Simulation summary

crystal	symmetry	case	method	remark	result	lab value
Sn2Cu	Fm-3m	(111) slab, 11.1 Å thin film	DFT-LDA	doubtful: it includes the strain energy of another functional's geometry	surface energy per unit area 0.65 J/m^2	-
AlPt2Pd	P4/mmm	-	r2SCAN meta-GGA	-	density 14.83 g cm⁻³; mean nearest-neighbour distance 2.739 Å; mean interatomic distance between platinum and its 12 nearest neighbouring atoms 2.747 Å; mean interatomic distance between palladium and its 12 nearest neighbouring atoms 2.747 Å	-
Ge4S2SeTe	R3m	-	DFT (PBEsol)	-	bulk modulus 49 GPa	-
Ba2Zn	I4/mcm	(101) surface, 11.0 Å film	r2SCAN meta-GGA	-	density of states within about 0.2 eV of the Fermi energy 1.415 states/eV per atom	-
CoPdAg2F6	P-1	(110) slab, 12.8 Å thin film	EV93	-	magnetization M 0.30 Bohr magnetons per atom	-
MgSeO4	I-4	S substituting for Se, 1 in 8	HSE06 hybrid DFT	-	substitution energy -3.45 eV	-
Ca2RhAl3	R-3m	La substituting for Ca, 1 in 8	BEEF-vdW	doubtful: it includes the strain energy of another functional's geometry	substitution energy -0.29 eV	-
In2Te3	R-3c	-	SevenNet-l3i5 (machine-learned potential)	-	E_form -0.22 eV per atom	In2Te3 (F-43m): formation enthalpy = -47.4 kcal/mol, or -0.411 eV/atom (298 K, combustion calorimetry)
Cs3TeO4F	P-43m	Cl incorporated on the O sublattice, 1 out of 16	r2SCAN meta-GGA	-	calculated maximum gap around the Fermi energy 1.463 eV; calculated energy gap between occupied and unoccupied states 0.979 eV	-
Co2WMnTi8	C2/m	-	DFT-LDA	-	density of states within about 0.4 eV of the Fermi energy 1.253 states/eV per atom	-
double perovskite NbHoBa2O6	-	(110) slab, 8.9 Å thin film	HSE06 hybrid DFT	-	CBM depth below vacuum 2.69 eV	-
CdTe	Pbca	(010) slab, 13.8 Å thin film	HSE06 hybrid DFT	-	mean nearest-neighbour distance 2.795 Å; height difference between the highest and lowest nuclei in the film 11.82 Å; minimum atomic pair distance r_min 2.768 Å	-
Al2CuNiRu	I4mm	-	r2SCAN meta-GGA	-	density of states within about 0.2 eV of the Fermi energy 0.419 states/eV per atom	-
ZrScSe	-	film, in (101) orientation,, approximately 10 Å thick, indexed in the ordered unit cell, with Y on the outermost Sc sites	MS-B86bl	-	vacuum work function 3.07 eV	-
Mo2BaF8	Immm	-	BEEF-vdW	not the ground state; doubtful: it includes the strain energy of another functional's geometry	E_form -2.78 eV per atom	-
ZnPd4Y2Si3	P-4m2	Cd incorporated on the Zn sublattice, 1 out of 4	DFT-LDA	-	density of states within about 0.4 eV of the Fermi energy 0.563 states/eV per atom	-